First-principles data

* tin(IV) sulfide (SnS$_2$) (No. 227): rMGGAC computed largest spacing between adjacent energy levels near the Fermi level 2.178 eV, computed E$_{gap}$ (HOMO-LUMO) 2.178 eV [experimental value: SnS2 (P-3m1): band gap 2.31 eV]